According to r²SCAN, Y5C3P (space group R3) has a net spin moment of 0.00 μ_B/atom.

According to r2SCAN+rVV10, PtMn5As2 (space group P4/nmm) has a net spin moment of 0.00 μ_B/atom.

At the r2SCAN+U level, ZrV2O5 (space group Cmc21) shows a net spin moment of 0.00 μ_B/atom.

According to r²SCAN, MnHfAs (space group Pnma) has a net spin moment of 0.00 μ_B/atom.

According to r2SCAN+U, NiCu3O4 (space group P-1) has a net spin moment of 0.01 μ_B/atom.

According to r²SCAN, Mn2CsSbBr2 (space group P63/mmc) has a net spin moment of 0.00 μ_B/atom.

At the HSE06 level, Re2IrRhCu2S8 (space group I-4) shows a net spin moment of 0.00 μ_B/atom.

According to r²SCAN, MoZn3O6 (space group P63/mcm) has a net spin moment of 0.00 μ_B/atom.

According to r²SCAN, TiCN2 (space group P2/c) has a net spin moment of 0.00 μ_B/atom.

At the r²SCAN level, TiLa3LiO7 (space group P21) shows a net spin moment of 0.00 μ_B/atom.

According to r²SCAN, CuBa5C2O2 (space group Pm) (remark: the magnetic order is undecided) has a net spin moment of 0.03 μ_B/atom.

At the r2SCAN+rVV10 level, CaCr2Se4 (space group Fd-3m) shows a net spin moment of 0.86 μ_B/atom.

According to r²SCAN, Sn2BaO5 (space group Pbam) has a net spin moment of 0.00 μ_B/atom.

According to r2SCAN+rVV10, XeBr2 (space group P21/c) has a net spin moment of 0.00 μ_B/atom.

At the r²SCAN level, MnPtGa4 (space group R-3m) shows a net spin moment of 0.00 μ_B/atom.

According to r2SCAN+rVV10, Sn2In2BaSb2 (space group R-3m) has a net spin moment of 0.00 μ_B/atom.

At the r²SCAN level, LaCr2Fe2Al8 (space group Fmmm) shows a net spin moment of 0.33 μ_B/atom.

At the r2SCAN+rVV10 level, NbCrYO7 (space group P21/c) shows a net spin moment of 0.00 μ_B/atom.

At the r²SCAN level, AgCu5Co4La2 (space group Pmmm) shows a net spin moment of 0.00 μ_B/atom.

At the r2SCAN+U level, Ni7O8 (space group Fm-3m) shows a net spin moment of 0.00 μ_B/atom.

According to r²SCAN, Al8Fe4Nb (space group I4/mmm) has a net spin moment of 0.52 μ_B/atom.

According to r2SCAN+rVV10, GeSeS3 (space group I-42m) has a net spin moment of 0.00 μ_B/atom.

At the r²SCAN level, Cr4Si3 (space group C2/m) (remark: the magnetic order is undecided) shows a net spin moment of 0.04 μ_B/atom.

According to HSE06, OsSb2O6 (space group C2/c) has a net spin moment of 0.00 μ_B/atom.

At the r²SCAN level, Ni4LiO8 (space group F-43m) shows a net spin moment of 0.08 μ_B/atom.

At the r²SCAN level, IrScSi (space group Pnma) shows a net spin moment of 0.00 μ_B/atom.

At the r2SCAN+rVV10 level, SiO2 (space group P2) shows a net spin moment of 0.00 μ_B/atom.

According to r²SCAN, FeY2Li2S5 (space group P21/m) has a net spin moment of 0.00 μ_B/atom.

At the r²SCAN level, Mo2Ba3As4 (space group Pm) shows a net spin moment of 0.00 μ_B/atom.

According to PBEsol, MnFe2NiAl2 (space group Amm2) has a net spin moment of 0.61 μ_B/atom.

According to r²SCAN, AlCo2Sc3 (space group Fd-3m) has a net spin moment of 0.00 μ_B/atom.

At the r²SCAN level, LaTiAg6 (space group R3m) (remark: the magnetic order is undecided) shows a net spin moment of 0.00 μ_B/atom.